Calculated properties

crystal	system	method	remark	lower limit of log10 of the uptake rate on Mo(110) over that on fluorinated Al2O3 (250 °C)	upper limit of log10 of the uptake rate on Mo(110) over that on fluorinated Al2O3 (250 °C)
bare Mo(110) versus amorphous Al2O3 with 7.2 F per nm²	initial uptake of MoO2Cl2 after the inhibitor aniline (100 Pa; a full layer wherever it stays), precursor at 10 Pa	transition-state theory on optB88-vdW//r2SCAN+rVV10 (no better than guessing on published processes)	r2SCAN+rVV10 missed its lab check on sticking probabilities; first steps on ideal surfaces, not a film's selectivity; one patch of a glass that a learned potential made; the limits are for a further step that takes 1 s or no time; the slab has a lower form; this approach missed its lab check on selectivity; uptake on Mo(110) may be too high	-8.8	11.3